Calculated properties

Calculations on the (100) orthorhombic LuB2C surface (Pbam, No. 55) (13.3 Å film) with SG4 yield a work function of 3.3 eV.
Calculations on the (11-20) surface of IrB3 (P-6m2) (8.7 Å film) with HSE06 yield a work function of 5.6 eV.
With LDA, we obtain for the (110) surface of La3Cu (P4/mmm) (5.1 Å film) a work function of 3.0 eV.
Calculations on the (100) tetragonal Ga4Ca surface (I4/mmm, No. 139) (13.0 Å film) with r2SCAN+D3(BJ)-ATM yield a work function of 3.9 eV.